First-principles data

Q: What does DFT-PBEsol give for Co4 Ni3 Ru1 [Pmm2]?
A: The lattice constant a is 2.489 Å, the lattice constant b is 3.497 Å, the lattice constant c is 9.884 Å, the density is 9.898 g/cm³, the mean distance to the nearest neighbour is 2.435 Å and the shortest distance between two atoms is 2.407 Å.

Q: What does DFT-r2SCAN give for a substitutional Re impurity at the Ta site in Mo1 N1 Ta1 [P4/nmm] (1/8 substitution)?
A: The lattice constant a is 3.069 Å, the lattice constant c is 7.808 Å, the mean distance from the doped site to its 5 nearest neighbours is 2.191 Å and the change in volume per atom is -0.582 %.

Q: What does DFT-PBEsol give for a sheet of GaAlSe3?
A: The lattice constant a is 3.678 Å, the lattice constant b is 12.79 Å and the height between the outermost atoms is 8.593 Å.

Task: estimate the DFT-r2SCAN result for Fe substituting for Co in TiCoPdGa [F-43m] (1 in 8).
Answer: lattice constant a 6.052 Å, mean distance from the doped site to its 8 nearest neighbours 2.608 Å and change in volume per atom -0.038 %

Task: estimate the DFT-r2SCAN result for Cu2 La1 Mg6 [P4/mmm].
Answer: lattice constant a 4.316 Å and lattice constant c 10.51 Å

Task: estimate the DFT-r2SCAN result for SrPtAl6 [P4/mmm].
Answer: lattice constant a 4.330 Å and lattice constant c 8.515 Å

Q: What does DFT-r2SCAN give for Sn substituting for Ge (next to 3 S) in Ge5SSe3Te [R3m] (1 in 20)?
A: The lattice constant a is 3.966 Å, the lattice constant c is 53.37 Å, the mean distance from the doped site to its 3 nearest neighbours is 2.739 Å and the change in volume per atom is 1.012 %.

Task: estimate the DFT-r2SCAN result for a substitutional C impurity at the O site (6-fold site) in T′-phase lanthanum cuprate (1/20 substitution).
Answer: lattice constant a 3.998 Å, lattice constant c 12.72 Å, mean distance from the doped site to its 2 nearest neighbours 1.885 Å and change in volume per atom 1.072 %

Task: estimate the DFT-HSE06 result for Be1 Te2 Zn1 [P3m1].
Answer: lattice constant a 4.148 Å, lattice constant c 6.872 Å, density 5.344 g/cm³, mean distance to the nearest neighbour 2.501 Å and shortest distance between two atoms 2.443 Å

Q: What does DFT-r2SCAN give for a substitutional Mg impurity at the Si site (site 4 of 5) in 15R-silicon carbide (1/35 substitution)?
A: The lattice constant a is 3.090 Å, the lattice constant c is 37.88 Å, the mean distance from the doped site to its 4 nearest neighbours is 2.107 Å and the change in volume per atom is 1.037 %.

Q: What does DFT-r2SCAN give for a substitutional Pd impurity at the Cu site in Cu4 Nb5 Si4 [I4/m] (1/12 substitution)?
A: The lattice constant a is 10.20 Å, the lattice constant c is 3.599 Å, the mean distance from the doped site to its 12 nearest neighbours is 2.692 Å and the change in volume per atom is 0.724 %.

Task: estimate the DFT-r2SCAN result for a substitutional P impurity at the Se site (site 1 of 2) in Pb3 S1 Se2 [P-1] (1/8 substitution).
Answer: lattice constant a 4.280 Å, lattice constant b 7.417 Å, lattice constant c 11.40 Å, mean distance from the doped site to its 6 nearest neighbours 2.923 Å and change in volume per atom -1.969 %

Task: estimate the DFT-r2SCAN result for Cu1 La4 Pt3 [Pmm2].
Answer: lattice constant a 3.999 Å, lattice constant b 4.536 Å and lattice constant c 11.17 Å

Q: What does DFT-PBEsol give for a film, in (110) orientation, of Te1 Zr3 (~10 Å thick)?
A: The lattice constant a is 5.232 Å, the lattice constant b is 6.332 Å, the mean distance to the nearest neighbour is 2.985 Å and the height between the outermost atoms is 8.340 Å.

Q: What does DFT-r2SCAN give for a substitutional Zr impurity at the Ti site (next to 12 Mo and 2 Ti) in Mo13 Ti3 [Amm2] (1/6 substitution)?
A: The lattice constant a is 6.317 Å, the lattice constant b is 8.925 Å, the lattice constant c is 8.944 Å, the mean distance from the doped site to its 14 nearest neighbours is 2.953 Å and the change in volume per atom is 0.988 %.

Task: estimate the r²SCAN+rVV10 result for Pt2 S1 Se7 Sn2 [Cm].
Answer: lattice constant a 12.96 Å, lattice constant b 7.520 Å, lattice constant c 5.787 Å, density 7.141 g/cm³, mean distance to the nearest neighbour 2.517 Å and β of the conventional cell 90.89 °

Task: estimate the DFT-r2SCAN result for a substitutional Ge impurity at the C site in C1 In2 Ni6 [P4/mmm] (1/4 substitution).
Answer: lattice constant a 3.840 Å, lattice constant c 7.535 Å, mean distance from the doped site to its 6 nearest neighbours 2.343 Å and change in volume per atom 3.597 %

Q: What does DFT-r2SCAN give for a substitutional P impurity at the As site in As2 Mg1 Pd7 Sb2 [C2/m] (1/8 substitution)?
A: The lattice constant a is 5.509 Å, the lattice constant b is 5.510 Å, the lattice constant c is 15.23 Å, the mean distance from the doped site to its 5 nearest neighbours is 2.336 Å and the change in volume per atom is -0.477 %.

Task: estimate the DFT-r2SCAN result for Al4 As2 In1 Sb3 [R3].
Answer: lattice constant a 11.31 Å and lattice constant c 52.65 Å

Q: What does DFT-r2SCAN give for substitutional Nb in Ir (iridium) [I4/mmm] (1/36 substitution)?
A: The lattice constant a is 2.724 Å, the lattice constant c is 3.849 Å, the mean distance from the doped site to its 12 nearest neighbours is 2.726 Å and the change in volume per atom is 0.547 %.

Task: estimate the DFT-r2SCAN result for a substitutional La impurity at the Y site in Pd4 Sc2 Y1 Zn1 [R-3m] (1/4 substitution).
Answer: lattice constant a 4.575 Å, lattice constant c 24.30 Å, mean distance from the doped site to its 8 nearest neighbours 3.070 Å and change in volume per atom 2.000 %

Q: What does DFT-r2SCAN give for TlGaF6 [R-3]?
A: The lattice constant a is 5.109 Å and the lattice constant c is 14.14 Å.

Q: What does DFT-r2SCAN give for Sn3Si5Ge8 [R3m]?
A: The lattice constant a is 4.072 Å and the lattice constant c is 80.13 Å.

Q: What does DFT-r2SCAN give for CsLiMgS2 [C2/m]?
A: The lattice constant a is 13.39 Å, the lattice constant b is 4.138 Å and the lattice constant c is 10.42 Å.